[r2SCAN on r2SCAN+rVV10 geometries] amorphous SiOₓ with x = 1.5 (modelled as Si44O66), reaction Si-O + HCl → Si-Cl + H-O of one molecule with one Si-O bond, at one 1.66 Å bond picked for a low transition state, with the attacked Si bonded to 2 O and 2 Si, and the leaving O to 2 Si at an angle of 145° to the bond (remark: not checked against measurements; the glass is a bond-switching model): energy of the molecule beside the bond before it reacts (relative to the free gas and the empty glass) = -0.14 eV
[DFT-r2SCAN] rhombohedral perovskite AlLaO₃, Ca_La–Hᵢ pair, charge 0, atom: Al with 6 O at 1.82 to 2.05 Å, 2.0 Å from the defect: Bader charge of Al (ground state) = 2.51 e, change in the Bader charge of Al (from the perfect crystal) = -0.01 e
[rev-vdW-DF2] reaction Ni(CH2CHCH)* → Ni* + CH2CHCH* on Ni-terminated δ-Ni2Si(100) (axes b < a < c) precovered with 8.6 SiCl per nm², 1.05 nm² surface supercell (remark: this method missed its lab check on clean surfaces' barriers; the layer rearranges into a higher form than its reference, and a lower one may exist; the layer has a lower arrangement that the search missed; the barrier may be far too high, as the path may not begin at the reactant's lowest pose; the saddle has no imaginary mode on a rigid slab): activation barrier from the adsorbed reactant = 2.28 eV
[PBEsol ΔSCF on HSE06 geometries] epi-Si₀.₅Ge₀.₅ on (001) Si with no strain relaxation, Ge atom (bonded to 3 Si at 2.37 to 2.41 Å and 1 Ge at 2.44 Å; 3.8 Å from the defect's centre; 4.9 Å into the Si0.5Ge0.5 from the interface) at a Ge vacancy (charge -1; spin moment 1 μB; 2.1 Å into the Si0.5Ge0.5 from the interface) in a stack (remark: atoms' shifts narrowly missed their lab check; one small model of the interface): initial-state part of the Ge 2p shift (relative to the same atom without the defect) = -0.23 eV, final-state (screening) part of the Ge 2p shift (relative to the same atom without the defect) = -0.05 eV
[DFT-r2SCAN] In₂O₃ in the amorphous phase, O atom (bonded to 3 In; 3.15 Å from the defect) at interstitial H (charge -1; as a hydroxyl; nearest metals In at 2.6 Å, In at 2.7 Å, In at 2.8 Å, In at 2.8 Å and In at 2.9 Å) (remark: such values missed their lab check; a learned potential made the glass; metals trap two of the electrons, and in HSE06 such forms are almost never as stable as charge +1; includes a lasting rearrangement of the glass; the sign means little, as η is near 1): quadrupole coupling C_Q of ¹⁷O = -3.91 MHz, field-gradient asymmetry η = 0.90
[ωB97M-V//ωB97X-D3(BJ)] gaseous Sb(OH)(OiPr)2, name: hydroxodiisopropoxoantimony: Sb 5p share of the extra electron's orbital in the relaxed anion = 75 %, O 2p share of the extra electron's orbital in the relaxed anion = 21 %, root-mean-square radius of the extra electron's orbital in the relaxed anion = 1.9 Å
[rev-vdW-DF2] reaction Al(CH3CH(CH2)CH3)Cl* → Al(CH3CH(CH2)CH3)* + Cl* on Al/Cu-terminated η2-CuAl(001) (axes b < c < a): Al-Cl distance in the transition state (breaking bond) = 3.21 Å, magnitude of the transition state's imaginary frequency (rigid slab) = 77 cm-1, zero-point correction to the forward barrier = -0.01 eV
[DFT-r2SCAN] CuAu-type In₀.₅Ga₀.₅As, S_As–Hᵢ pair, net charge 0 e, In/Ga ordering on alternate (001) planes, unlike the near-random real alloy: Bader charge of Ga (one atom 1.0 Å from the defect's centre) = 0.75 e, Bader charge of As (mean over 2 atoms 2.5 Å from the defect's centre) = -0.70 e, Bader charge of As (one atom 2.8 Å from the defect's centre) = -0.69 e, Bader charge of Ga (one atom 4.1 Å from the defect's centre) = 0.80 e, Bader charge of In (mean over 2 atoms 4.2 Å from the defect's centre, the lower in value of 2 sorts there) = 0.74 e, Bader charge of In (mean over 2 atoms 4.2 Å from the defect's centre, the higher in value of 2 sorts there) = 0.81 e
[optB88-vdW//rev-vdW-DF2] dissociation of adsorbed HCHO into adsorbed CH₂ and O on CO-precovered Ir(111) (7.8 CO per nm²), 1.03 nm² surface supercell (remark: not checked against measurements; the layer rearranges into a higher form than its reference, and a lower one may exist): reaction energy (each species adsorbed separately) = 0.16 eV
[DFT-r2SCAN] Ga₂O₃ in the amorphous phase, O atom (bonded to 3 Ga at 1.83 to 2.03 Å), quenched structure 5, no defects (remark: such values missed their lab check; a learned potential made the glass): quadrupole coupling C_Q of ¹⁷O = 4.76 MHz, field-gradient asymmetry η = 0.49
[DFT-HSE06] α-quartz SiO2 in P3221, Hf on Si's site next to interstitial Na, net spin 1 μB at charge 0 and 0 μB at charge -1 (remark: one charge is never the lowest (negative U)): transition level above valence band (0/-1) = 5.83 eV, transition level below conduction band (0/-1) = 1.99 eV
[rev-vdW-DF2] bond-breaking step that turns adsorbed CH₂C(C)NH₂ into adsorbed CHC(C)NH₂ plus hydrogen adatom on Co/Si-terminated CoSi₂(110): C-H distance in the transition state (breaking bond) = 1.74 Å, magnitude of the transition state's imaginary frequency (rigid slab) = 698 cm-1, net Bader charge on the adsorbate in the transition state = -2.03 e, zero-point correction to the forward barrier = -0.14 eV
[DD-r2SCAN] bixbyite O₃Y₂, Si_Y, yttrium site having 6 oxygen neighbours, mean distance 2.28 Å, excess of spin-up over spin-down worth 1 μB at charge 0 and 0 μB at charge -1, charge 0 relaxed to a metastable form (remark: it has rearranged away from the named sites; one charge is never the lowest (negative U)): mass-weighted displacement ΔQ between the charge states (0/-1) = 2.41 amu^½ Å, largest displacement of an atom between the charge states (0/-1) = 0.14 Å
[RPBE on r2SCAN geometries] B on Nb's site in amorphous NbN, mean over sites (remark: not checked against measurements; a learned potential made the glass; sites were chosen for an easy hop of the host's atom): barrier to hop into a neighbouring Nb vacancy = 1.16 eV
[LAK on r2SCAN geometries] amorphous In-Ga oxide (In:Ga = 1:1), O atom (bonded to 2 In and 1 Ga; 3.73 Å from the defect) at an O vacancy holding two H (charge +2; as one H on metal and a hydroxyl; the missing O was bonded to 2 In and 1 Ga; nearest metals Ga at 1.8 Å, In at 2.3 Å, In at 2.9 Å, In at 3.7 Å and Ga at 3.7 Å) (remark: such values missed their lab check; a learned potential made the glass): quadrupole coupling C_Q of ¹⁷O = 4.49 MHz
[r2SCAN+rVV10] otherwise clean Si(001)-2×1, reaction SnCl3* → SnCl2* + Cl* (decomposition of an adsorbed fragment; the group's Cl moves to a surface Si atom that is three or more bonds from its site, and its Sn atom bonds to a surface Si atom that is three or more bonds from its site) at neighbouring atoms of two dimers in one row (Si-SnCl3 and Si-Cl), 2.36 nm² surface cell (remark: its k-points omit Γ, so the gap may be too wide; the surface rearranged as it relaxed): highest occupied level of the slab (before the step, relative to vacuum) = -5.10 eV, lowest unoccupied level of the slab (before the step, relative to vacuum) = -4.54 eV
[HSE06 ΔSCF on r2SCAN+rVV10 geometries] (0001)-oriented AlN with three-quarters of a monolayer of fluorine atoms, referenced to the topmost aluminum layer, Cl atom (bonded to Al, and to Al of the surface; Cl-Al 2.56 Å, Cl-surface Al 2.21 Å) of intact adsorbed AlCl3, adsorbate coverage of 1.00 per nm² (remark: its lab check passed, but had no case like this; the slab has an unscreened polarization field; partly dissociated, with a bond stretched by over 18%; the slab's own field lowers the top's lines by roughly 0.55 eV against the substrate's; at best metastable, as a reacted form is lower; a bond of the surface opens): core-level Cl 2p3/2 binding energy (from the vacuum level of the adsorbate-free surface, calibrated to one measured line) = 205.31 eV
[DFT-r2SCAN] Os2Al3 in I4/mmm, free-standing 0.36 nm thick (101) film, 6 atomic layers, both faces Al-terminated and cut 0.59 Å above the next Al layer, 300 K, current along [1-1-1] (remark: not checked against measurements): ballistic conductance per width = 1.27 G₀/nm, ballistic conductance per cross-sectional area = 0.269 ×10¹⁵ S/m², ratio to the bulk's ballistic conductance per area = 0.898, ratio to the bulk's conductivity (at the same constant relaxation time) = 0.501
[DFT-r2SCAN] zinc-blende InP in F-43m, Cd_In–Si_In pair, charge 0, Cs symmetry, local vibrational mode: the highest of 8 found about its light atoms, mainly a stretch of P-Si (remark: further local modes may be missing): share of the mode's kinetic energy (on the defect's Si) = 0.60, share of the mode's kinetic energy (on a P 2.28 Å from the defect's Si) = 0.29, share of the mode's kinetic energy (on a P 2.31 Å from the defect's Si) = 0.05, angle of the motion from a ⟨111⟩ direction (for the defect's Si) = 10 degrees
[r2SCAN+rVV10 on rev-vdW-DF2 geometries] clean GaN(10-10), ordered monolayer of the phosphonic acid C11H26NO3P (R-PO(OH)2 → RPO3H* + H*, R = 11-aminoundecyl, H* on a surface anion), surface density 2.43 molecules per nm², 2 in each cell (remark: not checked against measurements; protons moved, so the layer isn't quite the equation's product): reaction energy per molecule (from the uncoated surface and the gas, negative if favourable) = -6.35 eV
[PBEsol ΔSCF on r2SCAN+rVV10 geometries] hydroxylated m-ZrO₂(-111) slab with 4.5 bridge-bonded OH per nm² of surface, surface Zr atom (bonded to 6 O, and to C of the adsorbate; 1.8 Å below the adsorbate-free surface's top heavy atom) beside intact adsorbed AlEt3, adsorbate coverage of 0.75 per nm² (remark: its lab check passed, but had no case like this; a bond of the surface opens; less sure, as electrons probably drifted into a level that the hole pulls down; less sure for a transition metal in a compound): core-level Zr 3d5/2 binding-energy shift (relative to the substrate's own line) = 0.01 eV
[PBE0-D3(BJ)//ωB97X-D3(BJ)] the gas-phase protolysis RuCl4 + N2H4 → Ru(NH2NH)Cl3 + HCl (remark: the same calculation in ωB97M-V missed its lab check on activation energies; the saddle lies below the separated products; a ground state's spin is unsure): activation enthalpy at 298 K (from separated reactants, triplet path) = -73.9 kJ/mol
[DFT-HSE06] Al₂MgO₄ spinel, Bi_Mg: zero phonon line (electron capture at charge +2) = 5.55 eV, relaxation energy (electron capture at charge +2) = 1.06 eV, mean phonon energy (electron capture at charge +2) = 92 meV, lower bound on the Huang Rhys factor (electron capture at charge +2) = 11.5, classical barrier to nonradiative capture (electron capture at charge +2) = 4.76 eV, emission peak if radiative (electron capture at charge +2) = 4.49 eV
[PBEsol on r2SCAN+rVV10 geometries] Pca2_1 Hf₀.₅Zr₀.₅O₂ (111) slab in vacuum (6 cation layers), P ∥ c, Hf/Zr layer-ordered, 1×2 supercell, passivated by 2 OH⁻ on the +P face and 2 H⁺ on the −P face, 2 Y_Hf + 1 V_O per 91 Å², dopants in the top cation layer of the −P face (remark: not checked against measurements; includes a lasting rearrangement of the host; sensitive to the arrangement of H): change on doping in the vacuum-level step (polarization's positive face minus polarization's negative face) = 0.49 eV